Simulation summary

HSE06+D3 predicts that C7H6N2 in P21 (at 2 GPa) has a longest center-to-vertex distance in the N coordination polyhedron of 1.343 Å and a relative change in volume ΔV/V_0 of -11.12 %.